Computed values

At the HSE06 hybrid DFT level, anatase-type SnO2 in I4_1/amd shows a computed minimum direct band gap of 3.656 eV. Experiment gives SnO2 (P42/mnm) a band gap of 3.54 eV.
At the HSE03 level, a sheet of TiSn2S6 shows a computed minimum direct band gap of 1.599 eV.